Se on O's site in monoclinic ZrO2 [P21/c] (charge +3, spin 1/2, on the O site with 3 Zr at a mean 2.09 Å, about C1 symmetry, nucleus: Se with 2 O at 1.90 to 2.04 Å and 4 Zr at 2.58 to 3.03 Å, part of the defect and with the most spin) was studied in HSE06 (remark: this charge is never the stable one; the isotropic part lacks core polarization; in a test radical the isotropic part was over 25% off the all-electron value), where its ⁷⁷Se A-tensor principal component of least magnitude equals 574 MHz, its ⁷⁷Se A-tensor principal component (middle by magnitude) equals 609 MHz and its principal ⁷⁷Se hyperfine coupling constant (largest in magnitude) equals 1424 MHz.